DFT results

Compound	Method	Remark	Result
1L GaS on a Sb (01-12) electrode	r2SCAN+rVV10 with HSE06 band edges	this method failed a lab check: a barrier's change between two contacts, against spectra	Φ_Bn 0.758 eV; Φ_Bp 2.517 eV
the interface of Ag(110) on GaAs(110)	HSE06	an idealized interface; the same calculation in r2SCAN failed its lab check on Si and Ge	Schottky barrier height for electrons 0.81 eV; hole barrier height 0.54 eV
PdH on AlGaN2(0001)	r2SCAN with HSE06 band edges	this method failed its lab check	Φ_Bn 2.44 eV; Φ_Bp 1.74 eV
SiGe/Ti0.6Zn0.4O1.6 interface	r2SCAN with hybrid band edges	a learned potential made the glass; this method failed its lab check	conduction-band edge of Ti0.6Zn0.4O1.6 above that of SiGe 0.916 eV; valence-band edge of SiGe above that of Ti0.6Zn0.4O1.6 3.134 eV